{"compound": "molybdenum", "space_group": "Im3̄m, cubic", "system": "Mn_Mo-O_i pair, 108-site supercell, 3.24 Å apart, sharing 2 host neighbours, O beside 4 Mo", "method": "r2SCAN", "relaxation volume change ΔV_rel on pairing [Å^3]": 0.7, "largest shift in position of any host atom [Å]": 0.33, "QTAIM atomic charge q(Mn) [e]": 0.25, "minimum Mn-Mo distance [Å]": 2.72, "displacement of Mn from the ideal lattice site [Å]": 0.05, "QTAIM atomic charge q(O) [e]": -1.25}
{"compound": "Ru", "space_group": "P63/mmc", "system": "Mg-O pair (Mg on Ru's site and interstitial O), 96-site supercell, 3.91 Å apart, sharing 1 host neighbour, O beside 4 Ru", "method": "r2SCAN", "relaxation volume change ΔV_rel on pairing [Å^3]": -0.4, "largest shift in position of any host atom [Å]": 0.37, "QTAIM atomic charge q(Mg) [e]": 1.53, "minimum Mg-Ru distance [Å]": 2.57, "displacement of Mg from the ideal lattice site [Å]": 0.06, "QTAIM atomic charge q(O) [e]": -0.96}
{"compound": "Ir", "space_group": "Fm-3m", "system": "Cu-O pair (Cu on Ir's site and O off-centre on a vacant Ir site), 108-site supercell, 1.92 Å apart, on lattice sites 2.72 Å apart, sharing 2 host neighbours, O beside 2 Ir", "method": "r2SCAN", "relaxation volume change ΔV_rel on pairing [Å^3]": 0.1, "largest shift in position of any host atom [Å]": 0.11, "QTAIM atomic charge q(Cu) [e]": 0.52, "minimum Cu-Ir distance [Å]": 2.62, "displacement of Cu from the ideal lattice site [Å]": 0.15, "QTAIM atomic charge q(O) [e]": -0.83}
{"compound": "copper", "space_group": "Fm3̄m, cubic", "system": "Co_Cu-N_i pair, 108-site supercell, 4.03 Å apart, sharing 1 host neighbour, N beside 6 Cu", "method": "r2SCAN", "relaxation volume change ΔV_rel on pairing [Å^3]": -0.2, "largest shift in position of any host atom [Å]": 0.13, "QTAIM atomic charge q(Co) [e]": 0.20, "minimum Co-Cu distance [Å]": 2.47, "displacement of Co from the ideal lattice site [Å]": 0.03, "QTAIM atomic charge q(N) [e]": -1.20}
{"compound": "cobalt", "space_group": "Fm3̄m, cubic", "system": "H-O interstitial pair, 108-site supercell, 5.00 Å apart, sharing no host neighbours, H beside 6 Co, O beside 6 Co", "method": "r2SCAN", "relaxation volume change ΔV_rel on pairing [Å^3]": 0.0, "largest shift in position of any host atom [Å]": 0.17, "QTAIM atomic charge q(H) [e]": -0.33, "minimum H-Co distance [Å]": 1.79, "QTAIM atomic charge q(O) [e]": -1.16, "minimum O-Co distance [Å]": 1.92}
{"compound": "NiAl", "space_group": "Pm-3m", "system": "Cl-O pair (Cl on Ni's site and O off-centre on a vacant Ni site), CsCl type structure, 108-site supercell, 5.27 Å apart, on lattice sites 4.96 Å apart, sharing no host neighbours, O beside 4 Al and 1 Ni", "method": "r2SCAN", "relaxation volume change ΔV_rel on pairing [Å^3]": 0.0, "largest shift in position of any host atom [Å]": 0.32, "QTAIM atomic charge q(Cl) [e]": -1.19, "minimum Cl-Al distance [Å]": 2.40, "displacement of Cl from the ideal lattice site [Å]": 0.40, "QTAIM atomic charge q(O) [e]": -1.71}
{"compound": "copper dialuminide", "space_group": "I4/mcm, tetragonal", "system": "Mn_Cu-H_i pair, θ phase structure, 96-site supercell, 4.38 Å apart, sharing no host neighbours, H beside 2 Al", "method": "r2SCAN", "relaxation volume change ΔV_rel on pairing [Å^3]": -0.6, "largest shift in position of any host atom [Å]": 0.27, "QTAIM atomic charge q(Mn) [e]": -1.85, "minimum Mn-Cu distance [Å]": 2.42, "displacement of Mn from the ideal lattice site [Å]": 0.01, "QTAIM atomic charge q(H) [e]": -0.92}
{"compound": "aluminum", "space_group": "Fm3̄m, cubic", "system": "Co_Al-N_i pair, 108-site supercell, 4.30 Å apart, sharing 1 host neighbour, N beside 4 Al", "method": "r2SCAN", "relaxation volume change ΔV_rel on pairing [Å^3]": 1.3, "largest shift in position of any host atom [Å]": 0.20, "QTAIM atomic charge q(Co) [e]": -1.23, "minimum Co-Al distance [Å]": 2.64, "displacement of Co from the ideal lattice site [Å]": 0.02, "QTAIM atomic charge q(N) [e]": -2.46}